Calculated properties

LAK predicts that cubic La₄AsN₃ in Pm-3m (remark: doubtful: it includes the strain energy of another functional's geometry) has a mixing enthalpy with respect to Fm-3m LaN and Fm-3m LaAs of 344.5 meV atom⁻¹.